Computed values

* VCsAs2 in #227: PET-OMAD-S (machine-learned potential) average volume per atom 35.6 A^3/atom
* SnPt2Ti2Si in #115: PBEsol incompressibility 165 GPa
* NiGe in P4/nmm, -4.5% biaxial strain in the (110) plane, other dimensions held: LDA density of states N(E) averaged over approximately E_F ± 0.2 eV 0.308 states/eV per atom, mean carrier speed at the Fermi energy 5.817 10⁵ m/s
* Hf2TiNi in P4mm: PBEsol (remark: without LO-TO splitting) highest-frequency Γ mode without LO–TO splitting 242 1/cm